{"compound": "hexagonal tricobalt nitride", "system": "biaxial ε∥ = -1%, (11-20) plane", "method": "r²SCAN", "remark": "doubtful", "energy relative to the unstrained cell [meV/atom]": 2.235, "mean in-plane stress, positive in tension [GPa]": -3.777}
{"compound": "ClPTe", "space_group": "P3m1", "system": "lattice fixed to that of TeAsCl", "method": "DD-PBE0", "calculated band gap [eV]": 1.24}
{"compound": "HgMgS4Zn2", "space_group": "I-42m", "method": "HLE17", "mean electron mass [electron masses]": 0.27}
{"compound": "S3Sc2Y", "space_group": "P-3m1", "method": "MACE-MPA-0 (machine-learned potential)", "lowest optical phonon at the zone centre (negative if imaginary) [cm⁻¹]": 108.5}